Calculated properties

| compound | system | method | remark | electronic adsorption energy ΔE_ads, exothermic negative [eV] |
|---|---|---|---|---|
| SiH3(NMe2) adsorbed on amorphous Ta2O5 with 4.7 OH per nm² | undissociated, 0.79 molecules/nm² | rev-vdW-DF2//r2SCAN+rVV10 | not checked against measurements; one small patch, and a learned potential made the glass; the surface is metastable, as it has a lower form | -1.09 |
| OH on the fluorinated MgO(111) surface (bridging F, 13.1 per nm²) | undissociated, 1.09 molecules/nm² | HSE06-D3//r2SCAN+rVV10 | not checked against measurements | -0.12 |
| InMe3 adsorbed on GaN(0001), with three Cl for every four top Ga atoms | undissociated, 0.95 molecules/nm² | ωB97M-V//r2SCAN+rVV10 | not checked against measurements; partly dissociated, with a bond stretched by over 18%; the slab has an unscreened polarization field; a bond of the surface opens | -1.27 |
| SiMe3Cl adsorbed on fluorinated wurtzite ZnO(0001), with 5.6 bridging F per nm² | undissociated, 0.92 molecules/nm² | RPBE-D3//r2SCAN+rVV10 | not checked against measurements; the slab has an unscreened polarization field; at best metastable, as a reacted form is lower in r2SCAN+rVV10; a bond of the surface opens | -0.85 |